Simulation summary

With r²SCAN, we obtain for Y3AlO (space group Pm-3m) (spin-orbit: if heavy) a logarithmic mean energy of the phonons that couple of 18.1 meV, a London penetration depth without defects in r2SCAN, with any correction for spin-orbit coupling of 59 nm, a coherence length without defects in r2SCAN, with any correction for spin-orbit coupling of 686 nm and a product of λ and the phonons' mean square energy in r2SCAN, with any correction for spin-orbit coupling of 261 meV². With r2SCAN0, we obtain for triclinic sodium holmium tetrafluoride (space group No. 2) a density of 5.33 g/cm³. Calculations on rhombohedral MgSn2As2S2 (space group No. 166) with HSE06+D3 yield a magnetic moment of 0.00 μB/atom. With r2SCAN+rVV10, we obtain for orthorhombic LiIn4P3TeS (space group No. 44) a formation energy of -0.57 eV/atom. Calculations on orthorhombic PbSn3As4 (space group No. 65) with r²SCAN yield a volume of 24.4 Å³/atom. Calculations on monoclinic CeHfO4 (space group No. 13) (temperature: 300) with r²SCAN yield a lattice thermal conductivity in its best direction at 300 K by the Boltzmann equation in r2SCAN of 5.84 W/(m K), a mean lattice thermal conductivity with one isotope of each element at 300 K by the Boltzmann equation in r2SCAN of 4.82 W/(m K), a share of the heat-carrying phonons' scattering that is by four-phonon collisions at 300 K by the Boltzmann equation in r2SCAN of 3.9 %, a free path beyond which half of the heat is carried at 300 K by the Boltzmann equation in r2SCAN of 10.8 nm, a lattice thermal conductivity along a at 300 K by the Boltzmann equation in r2SCAN of 5.07 W/(m K) and a lattice thermal conductivity along b at 300 K by the Boltzmann equation in r2SCAN of 4.01 W/(m K). With r²SCAN, we obtain for the (201) face of orthorhombic ZrTi3 (space group No. 59) a work function of 3.71 eV. Calculations on SrCuZn2 (space group R-3m) with r²SCAN yield a resistivity at 300 K of 17.6 μΩ cm. With r²SCAN, we obtain for the (10-10) face of hexagonal lanthanum metaborate (space group No. 173) an ionization potential of 7.15 eV. With Boltzmann equation in r2SCAN+rVV10, we obtain for SnSeS (space group P-3m1) (temperature: 300) a mean lattice thermal conductivity at 300 K by the Boltzmann equation in r2SCAN of 8.19 W/(m K), a lattice thermal conductivity in its worst direction at 300 K by the Boltzmann equation in r2SCAN of 0.89 W/(m K), a ratio of the lattice thermal conductivity in r2SCAN with dispersion forces at 300 K in the best direction to that in the worst of 13.3, a mean width of the phonons, as a share of their frequency, in r2SCAN with dispersion forces at 300 K of 1.9 % and a share of the lattice thermal conductivity that is tunnelling between modes at 300 K by the Boltzmann equation in r2SCAN of 1.25 %. Calculations on tetragonal CsInTe2 (space group No. 119) (carriers: both) with HSE06 yield a least vertical distance from the holes' band to the next, near its edge, in HSE06 of 0.16 eV. With HSE06, we obtain for monoclinic BaCa2MgCd5AsP5 (space group No. 8) a computed band gap of 1.54 eV. With optB86b-vdW, we obtain for hexagonal Zn2GaAl3 (space group No. 194) a magnetic moment of 0.00 μB/atom. Calculations on monoclinic CuHg3O4 (space group No. 15) (temperature: 300) with r2SCAN+U yield a share of the heat-carrying phonons' scattering that is by four-phonon collisions at 300 K by the Boltzmann equation in r2SCAN+U of 15.0 % and a free path beyond which half of the heat is carried at 300 K by the Boltzmann equation in r2SCAN+U of 8.0 nm. With r2SCAN+U, with HSE06's ε∞, we obtain for YWO4 (space group Cmmm) a highest vibration at Γ, with the longitudinal shift of 859 cm⁻¹ and a largest principal refractive index of 2.21. Calculations on monoclinic Ti2GeSi3 (space group No. 5) with r²SCAN yield a volume of 14.4 Å³/atom.